Computed values

Calculations on LiCa2NTe [P4/mmm] with r2SCAN yield a magnetization M of 0.00 Bohr magnetons per atom.
With PBEsol, we obtain for ordered Mg0.125Zn0.875 [P-6m2] a magnetization M of 0.00 Bohr magnetons per atom.
With HSE06, we obtain for dicalcium stannate (Ca2SnO4) [Pbam] a magnetization M of 0.00 Bohr magnetons per atom.
With r2SCAN, we obtain for V2ReTc [Fm-3m] a magnetization M of 0.00 Bohr magnetons per atom.
Calculations on SrAlSi [P-6m2] with rev-vdW-DF2 yield a magnetization M of 0.00 Bohr magnetons per atom.
Calculations on CuZr3Te6 [P2_1/m] with r2SCAN yield a magnetization M of 0.00 Bohr magnetons per atom.
With r2SCAN, we obtain for Mn2PtZn [I4/mmm] a magnetization M of 0.00 Bohr magnetons per atom.
With rev-vdW-DF2, we obtain for plumbic iodide (PbI4) [I4/mmm] a magnetization M of 0.00 Bohr magnetons per atom.
With r2SCAN, we obtain for SrCa2(O2)3 [C2] a magnetization M of 0.00 Bohr magnetons per atom.
Calculations on NaZn2Bi2 [I4/mmm] with r2SCAN+rVV10 yield a magnetization M of 0.00 Bohr magnetons per atom.
With LDA, we obtain for tin(IV) oxide (SnO2) [P2/m] a magnetization M of 0.00 Bohr magnetons per atom.
With r2SCAN+rVV10, we obtain for TlO(OH) [R3m] a magnetization M of 0.00 Bohr magnetons per atom.